We ran HSE06 with spin–orbit coupling on n-type carriers in Hf₂N₂Se (No. 194) and found that its S (300 K, doping 1e+18 cm⁻³) is -445 uV/K, its S (300 K, doping 1e+19 cm⁻³) is -252 uV/K, its S (300 K, doping 1e+20 cm⁻³) is -92 uV/K and its S (300 K, doping 1e+21 cm⁻³) is -23 uV/K.